First-principles data

Cd2HgS2Se (P3m1), neutral v_{Se}, +1.6% biaxial epitaxial strain on (0001) (ordered-phase indexing), 24-atom simulation cell, elemental phases as reference by MACE-MPA-0 (machine-learned potential) => defect formation energy 1.43 eV
Nb2CP MAX phase, neutral P_{C}, 32-atom cell, μi = μi(pure element) by PET-MAD-S 1.6 (machine-learned potential) => defect formation energy 0.65 eV
Nb2AsP (Cc), neutral P_{i}, 32-atom cell, μi = μi(pure element) by PET-MAD-S 1.6 (machine-learned potential) => defect formation energy 2.68 eV
Ta2Nb3CN4 (Cm), neutral v_{Nb} (next to 2 C and 4 N), 30-atom cell, μi = μi(pure element) by PBEsol => defect formation energy 4.08 eV
Ge3N4 (I-43d), neutral F_{i}, supercell of 28 atoms, under germanium-rich conditions by RPBE (remark: doubtful: it includes the strain energy of another functional's geometry) => defect formation energy 1.66 eV
CuInGeSe4 (I-4), neutral v_{In}, 35-atom cell, μi = μi(pure element) by PBEsol (remark: doubtful) => defect formation energy 3.14 eV
HfTi2N3 (I4/mmm), neutral Ti_{Hf}, 30-atom cell, μi = μi(pure element) by PET-OMAD-S (machine-learned potential) => defect formation energy -0.05 eV
Na6AsPSe8 (P-4), neutral v_{Na} (site 3 of 4), 32-atom cell, μi = μi(pure element) by PBEsol => defect formation energy 2.53 eV